Computed values

a shorted capacitor of tetragonal (P4mm) PbTiO₃ (001) on SrO-ended SrRuO₃(001) and under SrO-ended SrVO₃(001) (17 cation planes thick, ending in TiO2, cubic perovskite SrRuO3 and cubic perovskite SrVO3 strained to fit the film, abrupt single-domain model, polarized away from the top interface, reached by spontaneous reversal from the opposite polarity) was studied in r2SCAN+rVV10 (remark: not checked against measurements), where its out-of-plane strain ε_33 at the film's midplane (reference: bulk at the same in-plane lattice) equals -3.3 % and its bulk-averaged out-of-plane polar cation–anion offset Δz_bulk equals 0.41 Å.
Within r2SCAN+rVV10, ferroelectric t-PbZr₀.₅Ti₀.₅O₃(001) (P4mm) between (001)-oriented vanadium plates with no voltage across them (17 cation planes thick, ending in (Zr,Ti)O2, ordered alloy, bcc V strained to fit the film, abrupt single-domain model) (remark: not checked against measurements; the electrode is strained by up to 5.3%) is found to have an out-of-plane strain ε_33 at the film's midplane (reference: bulk at the same in-plane lattice) of 0.0 %.
Within r2SCAN+rVV10, ferroelectric t-KNbO₃(001) (P4mm) between (001)-oriented iridium plates with no voltage across them (16 cation planes thick, ending in NbO₂ below and KO above, fcc Ir strained to fit the film, abrupt single-domain model, polarized toward the top interface) (remark: not checked against measurements) is found to have an out-of-plane strain ε_33 at the film's midplane (reference: bulk at the same in-plane lattice) of -0.3 % and a bulk-averaged out-of-plane polar cation–anion offset Δz_bulk of 0.14 Å.